LuBiO4 (No. 88) | BLYP+U (remark: doubtful) | hole mass (harmonic mean over directions): 3.157 m_e
BeZnGe2N4 (No. 40) | r2SCAN | hole mass (harmonic mean over directions): 1.272 m_e
Bi2PoSe2 (R3m), sheet, 1 layer | r2SCAN+rVV10 | hole mass (harmonic mean over directions): 0.435 m_e
Pb6Sn4S6Te3Se (No. 8) | r2SCAN (remark: doubtful: the gap is so narrow that the bands may be inverted) | hole mass (harmonic mean over directions): 0.083 m_e
BiSBr (No. 11), isolated sheet, 3L | r2SCAN+D3(BJ) | hole mass (harmonic mean over directions): 1.427 m_e
SrSiV2O8 (P-3) | PBEsol (remark: doubtful) | hole mass (harmonic mean over directions): 1.794 m_e
Zn3CdGa2N2O4 (No. 1) | r2SCAN | hole mass (harmonic mean over directions): 0.521 m_e | energy of mixing from Zn2GaNO2 and Cd2GaNO2 in the Cmc21 structure: 8.846 meV/atom
Al2TeSe4 (No. 87) | MGGAC | hole mass (harmonic mean over directions): 1.099 m_e